Simulation summary

optB88-vdW//rev-vdW-DF2 predicts that (CH3)2NNH2 adsorbed on Ru(0001) precovered with 1.3 dmpd per nm² (1.59 nm² cell, dmpd: 2,4-dimethylpentadienyl) (remark: the same calculation in rev-vdW-DF2 missed its lab check on clean surfaces; the clean surface's cell may differ in width) has a change in adsorption energy from the clean surface (positive if weaker) of 0.22 eV.
HSE gives the v_Ga-Zn_Ga complex in wurtzite GaN (net spin 1 μB at charge +1 and 0 μB at charge 0) (remark: the same atoms are lower as another defect; such values missed their lab check) an emission width at 0 K (electron capture at charge +1) of 0.43 eV and an emission width at 0 K (hole capture at charge 0) of 0.32 eV.